Calculated properties

AuNbPt (Cmcm), (0 1 0) facet, d_slab = 14.9 Å | optB88-vdW | WF 5.22 eV
BaCaSb (P4/nmm), (1 0 1) facet, d_slab = 12.9 Å | r2SCAN | WF 3.16 eV
Cu2Ir (P-3m1), (0001) facet, d_slab = 12.6 Å | WC | WF 5.24 eV
MgRh2, (10-10) film, about 13 Å thick, with Al for the outermost Mg | vdW-DF-C09 | WF 4.50 eV
LaPt2TiZn (I-4m2), (1 0 0) facet, d_slab = 8.1 Å | vdW-DF3-opt2 | WF 3.91 eV
Al5Cu2 (I4/mmm), (1 0 1) facet, d_slab = 8.3 Å | HSEsol | WF 4.08 eV
Ni2CuAl2 (R3m), (11-20) surface, 9.3 Å film | PBEsol | WF 4.44 eV
ordered Cd0.5Zn0.5O (Cmc2_1), (0 1 0) facet, d_slab = 19.0 Å | PBEsol | WF 5.50 eV
NbW3 (Fm-3m), (1 1 0) facet, d_slab = 9.0 Å | PBEsol | WF 4.74 eV
Pd4BiAs3 (Imm2), (100) surface, 9.7 Å film | r2SCAN | WF 4.73 eV
CuGaNiRh, (110) film, ca. 8 Å thick | vdW-DF3-opt1 | WF 5.10 eV
Al5Rh4Ti (P4/mmm), (1 1 0) facet, d_slab = 6.3 Å | PBEsol | WF 4.68 eV